According to PBEsol ΔSCF on r2SCAN+rVV10 geometries, a Si atom (in a molecule with no bond to the surface; bonded to N and 3 C) of intact adsorbed trimethyl(pyrrolidino)silane on hydroxylated α-Al2O3(0001), with 15.3 bridging OH per nm² (coverage 0.73 per nm²) (remark: its lab check passed, but had no case like this) has a binding energy E_b of the silicon 2p3/2 level with respect to the vacuum level of the surface without adsorbates (calibrated to one measured line) of 105.06 eV.